Computed values

We ran DFT-r2SCAN on MgZnPtO4 [P4122, No. 91] and found that its bulk modulus B_0 is 172 GPa.
We ran DD-r²SCANH with spin-orbit coupling on orthorhombic CaZrO3 [Pnma] and found that its computed band gap is 6.65 eV.
We ran G0W0 with the Wannier-Mott model (from r²SCAN) on ScInTe3 [Cmc21, No. 36] (remark: estimated for the indirect exciton, with the direct one at 1.54 eV, and with the binding by the Wannier-Mott model) and found that its computed G0W0+BSE optical gap is 1.45 eV.
We ran strained cells' levels (r²SCAN, without spin-orbit coupling) on MgCd2S3 [Imm2, No. 44] and found that its DP constant for holes is 1.7 eV.